Simulation summary

Calculations on the reaction AlCH3(g) + NH2* → NH(AlH(CH3))* (insertion in a surface bond) at a surface Ga atom on H-passivated GaN(0001), except at the reaction site (three-quarters of the surface atoms H-terminated, an adjacent Ga among them, A = 1.05 nm² per cell) with r2SCAN+rVV10 (remark: not checked against measurements; a higher saddle may lie on the way; the surface rearranged as it relaxed) yield a ΔE‡ (from the adsorbed state) of 1.98 eV, an ETS − E(separated reactants) of -1.93 eV and an activation energy of the reverse reaction of 1.63 eV.

With r2SCAN+rVV10, we obtain for atomic F adsorbed on a-SiO2 with 4.1 OH nm⁻² (adsorbate density 0.69 nm^-2) (remark: this method missed its lab check; one small patch, and a learned potential made the glass; the surface is metastable, as it has a lower form; a bond of the surface opens) an adsorption energy, defined as E(adsorbate/surface) − E(surface) − E(free adsorbate) of -2.01 eV and an adsorption energy relative to ½ F2 of -1.15 eV.

With scalar-relativistic r2SCAN, we obtain for a pair of neutral S and Se atoms in vacuum (lowest unrestricted SCF solution located) a number of spin-up minus spin-down electrons with the atoms 1.8 Å apart of 2 and a number of spin-up minus spin-down electrons with the atoms 2 Å apart of 2.

Calculations on gaseous BBr2(CO) (name: dibromo(carbonyl)boron) with ωB97M-V//ωB97X-D3(BJ) (remark: not checked against measurements) yield an adiabatic IP of 7.86 eV.

With LDA, we obtain for polar orthorhombic (Pca21) Hf0.5Zr0.5O2 with Eu on 6.25% of the cation sites and compensating vacancies on 1.56% of the O sites (stress-free, one quasi-random Hf15Zr15Eu2O63 cell, single domain, axis 1 the long one and 3 along the polarization as counted from fluorite) (remark: not checked against measurements) a stress-form piezoelectric constant (e33) of -1.64 C m⁻², a stress-form piezoelectric constant (e31) of -0.99 C m⁻², a stress-form piezoelectric constant (e32) of -1.54 C m⁻², a stress-form piezoelectric constant (e15) of -0.12 C m⁻² and a stress-form piezoelectric constant (e24) of 0.72 C m⁻².

Calculations on a Cl atom (bonded to 3 Mo of the surface; one of 2 alike) of reacted TiCl4 (split into Cl2Ti (on Mo) and 2 × Cl (on Mo)) on bare Mo(110) (coverage 0.89 per nm²) with r2SCAN on r2SCAN+rVV10 geometries (remark: other products may be lower) yield a Bader charge on Cl in the ground state of -0.67 e, a final-state partial charge on Cl from Bader analysis, including the charge of the core hole of -0.14 e and a gain in QTAIM electron population of the adsorbate due to the core hole (exaggerates the charge transfer) of 0.55.

Calculations on the reaction WBr* + H* → W* + HBr* on Si-terminated tetragonal WSi2(112) with RPBE//rev-vdW-DF2 (remark: this method puts whole depositions too far uphill) yield a reaction energy with each species adsorbed separately of 2.91 eV.

With r2SCAN+rVV10, we obtain for wurtzite GaN doped with 8.33% Lu on the cation sites ((0001) film, +2% biaxial strain, one Ga44Lu4N48 SQS) (remark: not checked against measurements) a unit-cell dimension a of 3.286 Å and a cell length c of 5.138 Å.

With r2SCAN, we obtain for an O atom (bonded to 1 In and 2 Ga; 2.89 Å from the defect) at interstitial H (charge -1; as H on metal; nearest metals Ga at 1.6 Å, Ga at 2.0 Å, Ga at 2.8 Å, Zn at 3.3 Å and In at 3.4 Å) in InGaZnO4 (amorphous, low density, 4.75 g/cm³) (remark: not checked against measurements; a learned potential made the glass; usually not the lowest form at this charge; without the cell's charged background, about 0.2 eV higher per unit of positive charge; with the core hole its sign may differ) an initial-state O 1s core-level binding energy shift relative to the O average in the defect-free film of 0.02 eV and a ΔEB(O 1s, initial state) with respect to the same site in the defect-free cell of -0.30 eV.

With ωB97X-D3(BJ), we obtain for gaseous Ga(OAc)2 (name: bis(acetato)gallium) a shortest centre–ligand Ga–O bond distance of 1.986 Å, a maximum Ga–O distance (central atom to ligand) of 2.120 Å, a smallest oxygen–gallium–oxygen angle of 64 degrees and a largest ∠O–Ga–O of 148 degrees.

With transition-state theory with Eckart tunneling on ωB97M-V//ωB97X-D3(BJ), we obtain for the gas-phase formation of NbF4I and HF from NbF5 and HI by protonolysis (remark: this method missed its lab check on rates) a log10(k∞/cm³ molecule⁻¹ s⁻¹) at 100 °C of -19.8, a log10(k∞/cm³ molecule⁻¹ s⁻¹) at 200 °C of -18.3, a log10(k∞/cm³ molecule⁻¹ s⁻¹) at 300 °C of -17.3 and a log10(k∞/cm³ molecule⁻¹ s⁻¹) at 400 °C of -16.6.

Calculations on SnP (space group I4mm) (r2SCAN structure) with HSE06 + Boltzmann transport with a constant mean free path (remark: not checked against measurements) yield a transverse ordinary magnetoresistance Δρ/ρ0 (three-axis mean, B × mean free path = 100 T·nm) of 0.32 %, a transverse ordinary magnetoresistance Δρ/ρ0 (three-axis mean, B × mean free path = 1000 T·nm) of 13 %, an ordinary (orbital) longitudinal magnetoresistance averaged over three axes at a field–mean-free-path product of 100 T nm of 0.068 % and an ordinary (orbital) longitudinal magnetoresistance averaged over three axes at a field–mean-free-path product of 1000 T nm of 2.8 %.

Calculations on a single vacancy paired with a F interstitial in diamond-cubic germanium (space group Fd-3m) (at the measured lattice, charge -2, spin 1/2, about C1 symmetry, nucleus: Ge with 3 Ge at 2.47 to 2.54 Å and 1 F at 2.75 Å, 3.24 Å from the atom with the most spin) with r2SCAN on HSE06 geometries (remark: probably depends on the cell's size; sensitive to the k-mesh) yield a Voronoi atomic spin population ρ of 0.131 electrons.

Calculations on the gas-phase reaction InH2(NMe2) → InH3 + MeN=CH2 with CCSD(T)//PBE0-D3(BJ) (remark: not checked against measurements) yield a ΔH‡ (298 K), one step of 143.7 kJ/mol.

With scalar-relativistic r2SCAN, we obtain for an isolated pair of neutral Na and Pb atoms (lowest electronic state found, spin-unrestricted) a ⟨S²⟩ at 0.25 Å of 0.75, a ⟨S²⟩ at 0.3 Å of 0.75, a ⟨S²⟩ at 0.35 Å of 0.76, a ⟨S²⟩ at 0.4 Å of 0.76, a ⟨S²⟩ at 0.45 Å of 0.76 and a ⟨S²⟩ at 0.5 Å of 0.76.

Calculations on a free-standing (-101) film of 8 cation layers cut from monoclinic (P21/c) ZrO2 (1×2 cell, bare) with r2SCAN+rVV10 (remark: not checked against measurements) yield a mean d(M–O_2c) at the surface of 2.00 Å, an average Bader charge on surface O atoms bonded to 2 cations of -1.29 e, a mean d(M–O_3c) at the surface of 2.11 Å and an average Bader charge on surface O atoms bonded to 3 cations of -1.31 e.

Calculations on the reaction O-H* + SiH3Me → O-SiH2Me* + H2 (SiH3Me = methylsilane) on a-Al2O3 with a surface OH coverage of 7.2 per nm² (surface cell area 1.11 nm², p = 10 Pa) with transition-state theory on rev-vdW-DF2//r2SCAN+rVV10 (remark: this method missed its lab check on sticking probabilities; a higher saddle may lie on the way; one patch of a glass that a learned potential made; other bonds change too; the slab has a lower form) yield a log10 of the reverse rate constant in s⁻¹ at 250 °C of 0.0 and a log10 of the probability of reaction per gas-surface collision at 250 °C of -8.5.

With rev-vdW-DF2//r2SCAN+rVV10, we obtain for the reaction MoF6 → MoF5* + F* (dissociative adsorption) on clean Rh(111) (slab model with a 0.99 nm² lateral cell) (remark: not checked against measurements; its electronic state is in doubt; r2SCAN+rVV10's magnetism here may be an artefact) an adsorption energy before reaction (negative if bound) of -0.88 eV, an E(product) − E(separated reactants) of -0.50 eV and a product energy referenced to the separated reactants, at the energetically preferred site found of -0.57 eV.

With ωB97X-D3(BJ), we obtain for the bimolecular gas-phase exchange Ti(CH3)Cl3 + BH3 → TiHCl3 + BH2CH3 a transition-state entropy at 298 K and 1 bar (relative to the separated reactants, singlet path) of -129.2 J/(mol K) and a zero-point contribution to the transition-state enthalpy (relative to the separated reactants, singlet path) of 7.8 kJ/mol.

Calculations on an O atom (bonded to 2 In and 2 Zn; 2.63 Å from the defect) at interstitial H (charge +1; as a hydroxyl; nearest metals Zn at 2.6 Å, Zn at 2.6 Å, In at 2.6 Å, Zn at 2.8 Å and Zn at 2.8 Å) in amorphous In-Ga-Zn oxide (In:Ga:Zn = 5:1:6) with HSE06 on r2SCAN geometries (remark: such values missed their lab check; a learned potential made the glass; includes a lasting rearrangement of the glass) yield a nuclear quadrupole coupling constant C_Q of ¹⁷O of 2.09 MHz.

Calculations on substitutional As on the Hf site in monoclinic hafnium(IV) oxide (charge 0, spin 1/2, about C1 symmetry, nucleus: O with 1 As at 1.81 Å and 2 Hf at 2.12 to 2.14 Å, 1.81 Å from the atom with the most spin) with PBEsol on HSE06 geometries (remark: this charge is never the stable one) yield an isotropic hyperfine interaction with the oxygen-17 nucleus of -6.01 MHz, a ¹⁷O anisotropic HFCC A_aniso (A∥ = A_iso + 2A_aniso) of -8.87 MHz, a ¹⁷O CQ of -5.04 MHz and a Voronoi atomic spin population ρ of 0.052 electrons.

With r2SCAN, we obtain for a Zn atom (bonded to 5 O at 1.91 to 2.50 Å) in In-Zn-O in the amorphous phase (In:Zn at. ratio 1:1) (non-defective cell, melt-quench realization 4) (remark: such values missed their lab check; a learned potential made the glass) a zinc-67 quadrupolar coupling C_Q of -24.5 MHz and a ηQ of 0.86.

Calculations on a Zn atom (bonded to 4 O at 1.92 to 1.99 Å) in amorphous In-Ga-Zn oxide (In:Ga:Zn = 1:1:4) (defect-free, quenched sample 4) with r2SCAN (remark: such values missed their lab check; a learned potential made the glass) yield a zinc-67 quadrupolar coupling C_Q of -19.2 MHz and a ηQ of 0.23.

With ωB97M-V/SMD//B3LYP-D4 with 12 explicit outer waters plus a DLPNO-CCSD(T) correction found without them, we obtain for the reaction of [Sb(OH)3] with C5H8O2 in water to give [Sb(C5H7O2)(OH)2] and H2O (ligand, in any protonation state: acetylacetonate) (remark: not checked against measurements, and ωB97M-V/SMD's mean absolute error on binding constants is 1.8 log units) a log_10 K (25 °C) of -3.6.

With rev-vdW-DF2, we obtain for an ordered monolayer of the phosphonic acid C18H39O3P (R-PO(OH)2 → RPO3H* + ½ H2, R = octadecyl) on clean Cu(100) (molecular coverage 4.51 nm⁻², 2 per periodic cell) (remark: not checked against measurements) an energy of reaction per attached molecule starting from the unfunctionalised substrate and the gas (negative if downhill) of -3.20 eV, an area-normalised energy of reaction between the uncoated substrate and the vapour (negative when exothermic) of -14.4 eV/nm² and a work function of the bare surface of 4.81 eV.

Calculations on CSL Σ3 asymmetric tilt grain boundary (11-1)/(-1-15), common axis [1-10], in fcc silver with r2SCAN (remark: this method missed its lab check; a lower structure may exist; may depend on the cell's size; the boundary is a wide layer) yield an interfacial energy of the grain boundary of 0.434 J/m² and a BFV (boundary free volume per unit area) of 0.14 Å.

Calculations on Zr5CdPb3 (space group P63/mcm) (r2SCAN structure) with r2SCAN + Boltzmann transport with a constant relaxation time (remark: this method missed its lab check on Hall coefficients for a constant mean free path; so anisotropic that a polycrystal's value can lie far from the mean) yield a low-field ordinary Hall constant at 295 K for a field applied along the a direction (positive if hole-like) of -5.52 ×10⁻¹⁰ m³/C, an ordinary part of the weak-field Hall coefficient at 295 K for H//c (RH < 0 if electron-like) of 13.4 ×10⁻¹⁰ m³/C and an ordinary ⟨RH⟩ (295 K, B → 0, orientation average) of 0.774 ×10⁻¹⁰ m³/C.

Calculations on a Zn atom (neighbours O at 1.92, 1.95, 2.04 and 2.10 Å; nearest metal Zn at 2.86 Å; 4.84 Å from the defect) at an O vacancy (charge +1; the missing O was bonded to 1 Ga and 2 Zn; nearest metals Zn at 1.6 Å, Ga at 1.8 Å, Zn at 2.4 Å, Ga at 3.2 Å and Zn at 3.4 Å) in Ga-Zn-O in the amorphous phase (Ga:Zn at. ratio 1:2) with HSE06 on r2SCAN geometries (remark: not checked against measurements; a learned potential made the glass; the isotropic part lacks core polarization; this form is never the stable one in HSE06) yield an isotropic ⁶⁷Zn hyperfine coupling constant of 4.7 MHz, a ⁶⁷Zn HFC tensor principal value of least magnitude of 3.9 MHz, a ⁶⁷Zn hyperfine principal value (intermediate in magnitude) of 4.2 MHz and a principal ⁶⁷Zn HFCC (largest in magnitude) of 5.9 MHz.

With PBEsol, we obtain for a free-standing (110) slab, 0.8 nm thick, of cobalt monoaluminide (space group Pm-3m) (slab of 4 atomic layers, ordered N adlayer (8.9 atoms/nm²) on the top surface) (remark: the adsorbed layer is unstable against desorbing as molecules) a relaxed interlayer distance between layers 1 and 2 from the top of 2.080 Å, a relaxed interlayer distance between layers 2 and 3 from the top of 1.996 Å and a relaxed interlayer distance between layers 3 and 4 from the top of 2.014 Å.

With r2SCAN+rVV10, we obtain for ZrO2 in the antipolar Pbca structure, dual-substituted on the cation sublattice with 12.5% Lu and 12.5% Nb (0 GPa, Zr24Lu4Nb4O64 quasirandom supercell, single configuration) (remark: not checked against measurements) an energy above the polar orthorhombic phase (Pca2_1) of -12.9 meV per formula unit.

With HSE06, we obtain for substitutional Li on the Mg site paired with the O vacancy in rock salt magnesium monoxide (lowest formation energy configuration for each q) (remark: not checked against measurements) a relaxation volume of the defect with charge 0 of 0.9 Å^3.

With transition-state theory on rev-vdW-DF2//r2SCAN+rVV10, we obtain for the reaction F* + RuO4 → RuO4F* (bound by one of its O in the place of that F) on amorphous Si3N4 with 4.3 F and 4.3 NH per nm² (1.16 nm² cell, gas at 10 Pa) (remark: this method missed its lab check on sticking probabilities; a higher saddle may lie on the way; its edge-sharing tetrahedra may be unusually reactive; one patch of a glass that a learned potential made; the product can fall back, so it assumes a further step that takes 1 s; the slab has a lower form; with estimated vibrations) a log10(r_net / s⁻¹) per site at 150 °C, competing reactions neglected of -25.3, a log10(r_net / s⁻¹) per site at 250 °C, competing reactions neglected of -23.0, a log10(r_net / s⁻¹) per site at 350 °C, competing reactions neglected of -21.4 and a log10(r_net / s⁻¹) per site at 450 °C, competing reactions neglected of -20.3.